Simulation summary

When the (Ti_Mg–Vac_Mg) defect complex in rocksalt MgO (charge -2, spin 1, about C2v symmetry, nucleus: O with 6 Mg at 2.09 to 2.11 Å, 4.65 Å from the atom with the most spin, mean of 4 alike) is calculated with r2SCAN on HSE06 geometries (remark: in a test radical the isotropic part was over 25% off the all-electron value), the ¹⁷O isotropic hyperfine coupling constant is -0.57 MHz and the anisotropic part b of the ¹⁷O hyperfine interaction (A∥ = a_iso + 2b) is -0.14 MHz. We ran PBEsol on HSE06 geometries on the (Mg_Zr–H_i) defect complex in monoclinic ZrO2 (P21/c) (charge 0, spin 1/2, about C1 symmetry, nucleus: O with 3 Zr at 2.08 to 2.17 Å and 1 O at 2.35 Å, 2.35 Å from the atom with the most spin) (remark: this charge is never the stable one) and found that its ¹⁷O isotropic hyperfine coupling constant is -27.2 MHz, its anisotropic part b of the ¹⁷O hyperfine interaction (A∥ = a_iso + 2b) is -40.4 MHz, its C_Q(¹⁷O) is -3.87 MHz and its site spin magnetisation (Voronoi-cell integration) is 0.262 electrons. We ran DD-PBE0 on HSE06 geometries on the (N_O–Cu_i) defect complex in alpha-Al2O3 (charge +2, spin 1, about C1 symmetry, nucleus: O with 1 Cu at 1.93 Å and 4 Al at 1.93 to 2.09 Å, 1.93 Å from the atom with the most spin, mean of 2 alike) and found that its ¹⁷O isotropic hyperfine coupling constant is -24.2 MHz, its anisotropic part b of the ¹⁷O hyperfine interaction (A∥ = a_iso + 2b) is -11.8 MHz and its site spin magnetisation (Voronoi-cell integration) is 0.127 electrons. When the (Y_Hf–Y_Hf) defect complex in monoclinic HfO2 (charge -1, spin 1/2, about C1 symmetry, nucleus: O with 1 Hf at 2.09 Å and 2 Y at 2.26 to 2.33 Å, with the most spin) is calculated with HSE06 (remark: a lower, rearranged state exists), the ¹⁷O isotropic hyperfine coupling constant is -41.3 MHz, the anisotropic part b of the ¹⁷O hyperfine interaction (A∥ = a_iso + 2b) is -122 MHz, the C_Q(¹⁷O) is -15.2 MHz, the EFG asymmetry parameter η is 0.18, the site spin magnetisation (Voronoi-cell integration) is 0.831 electrons and the integrated s spin density inside the atomic PAW sphere is 0.011 electrons. We ran DD-PBE0 on HSE06 geometries on Ca_Y in C-type Y2O3 (charge 0, spin 1/2, on the Y site with 6 O at a mean 2.28 Å, about C1 symmetry, nucleus: O with 3 Y at 2.30 to 2.53 Å and 1 Ca at 2.52 Å, with the most spin) (remark: a lower, rearranged state exists) and found that its ¹⁷O isotropic hyperfine coupling constant is -36.8 MHz, its anisotropic part b of the ¹⁷O hyperfine interaction (A∥ = a_iso + 2b) is -118 MHz, its C_Q(¹⁷O) is -15.3 MHz and its site spin magnetisation (Voronoi-cell integration) is 0.815 electrons. We ran DD-PBE0 on HSE06 geometries on Fe_Hf in hafnon (HfSiO4) (charge +1, spin 7/2, about C1 symmetry, nucleus: O with 1 Si at 1.63 Å, 1 Fe at 1.98 Å and 1 Hf at 2.26 Å, 1.98 Å from the atom with the most spin) and found that its ¹⁷O isotropic hyperfine coupling constant is -12.1 MHz, its anisotropic part b of the ¹⁷O hyperfine interaction (A∥ = a_iso + 2b) is -1.48 MHz, its C_Q(¹⁷O) is -3.58 MHz and its site spin magnetisation (Voronoi-cell integration) is 0.102 electrons. We ran PBEsol on HSE06 geometries on Hg_Ga in beta-Ga2O3 (C2/m) (charge 0, spin 1/2, on the Ga site with 6 O at a mean 2.00 Å, about C1 symmetry, nucleus: O with 3 Ga at 1.87 to 2.10 Å and 1 Hg at 2.23 Å, 2.23 Å from the atom with the most spin) and found that its ¹⁷O isotropic hyperfine coupling constant is -28.7 MHz, its anisotropic part b of the ¹⁷O hyperfine interaction (A∥ = a_iso + 2b) is -21.8 MHz, its C_Q(¹⁷O) is -2.28 MHz and its site spin magnetisation (Voronoi-cell integration) is 0.135 electrons. When the (Al_Hf–Al_Zr) defect complex in ordered Hf0.5Zr0.5O2 (Pc) (polar orthorhombic phase, Hf and Zr in alternate (001) planes, charge -1, spin 1/2, about C1 symmetry, nucleus: O with 1 Al at 1.99 Å, 1 Zr at 2.40 Å and 1 Hf at 2.42 Å, with the most spin) is calculated with HSE06 (remark: this charge is never the stable one), the ¹⁷O isotropic hyperfine coupling constant is -50.0 MHz, the anisotropic part b of the ¹⁷O hyperfine interaction (A∥ = a_iso + 2b) is -125 MHz, the C_Q(¹⁷O) is -13.6 MHz, the EFG asymmetry parameter η is 0.24, the site spin magnetisation (Voronoi-cell integration) is 0.835 electrons and the integrated s spin density inside the atomic PAW sphere is 0.012 electrons.